Simulation summary

CaO₄Pu in R3̄m, No. 166, (112̄0) facet, 3.8 Å film by HSE06 hybrid DFT → CBM depth below vacuum 3.6 eV
BiFSe₂Sr, point defect Ge_Bi in a sheet, 1 in 4 by r2SCAN+rVV10 (remark: doubtful) → work function Φ 5.4 eV
AuCu2Sn4 in R-3m by PET-OMat-S (machine-learned potential) → ΔHf -0.1 eV per atom
INU, 2D slab by LDA+U (remark: doubtful) → near-Fermi-level density of states (DOS, window half-width ≈ 0.4 eV) 0.064 states/eV per atom, spin polarization near the Fermi level 99.72 %
S₈Sn₃Ta in P3̄m1, No. 164, neutral point defect V_Sn (site 2 of 2), 36-atom cell, from the pure elements by rVV10 → E_form 5.5 eV
LaCoBC in P4/nmm, (001) surface, 7.7 Å film by vdW-DF-cx → work function Φ 2.4 eV
Mo₂NbSSe₅ in Cm, No. 8, 2D slab, 1 layer by r2SCAN+D3(BJ) → calculated Eg 0.0 eV
Nb4NiPt3Si8 in I-42m by r2SCAN meta-GGA → ΔHf -0.5 eV per atom
rock-salt GaN in Fm3̄m, No. 225, point defect Nb_Ga, 1 in 27 by LDA (VWN) (remark: doubtful: the moment doesn't fit the electron count, so bands are partly filled on this k-mesh) → net μ_spin per cell 0.667 μB, largest atomic spin magnetic moment 0.389 μB
SnTe₂Y₃ in Immm, No. 71 by mBEEF → ΔHf -1.3 eV per atom
CNbV₂ in Cmcm, No. 63, (0 1 0) facet, 8.8 Å film by optB88-vdW → near-Fermi-level density of states (DOS, window half-width ≈ 0.2 eV) 0.877 states/eV per atom
CaIn₈La₂Y in R3m, No. 160 by MACE-MPA-0 (machine-learned potential) → max. Γ phonon freq. (computed cell) 180.2 cm^-1, CaY₃In₈–CaLa₃In₈ mixing energy (R3m endmembers as reference) 2.849 meV atom⁻¹